When TaAl5 (space group Cm, no. 8) is calculated with DFT (r2SCAN), the formation enthalpy is -0.13 eV per atom.
We ran SOGGA on PbMg4Te2SSe2 (space group Cm, no. 8) and found that its formation enthalpy is -0.90 eV per atom.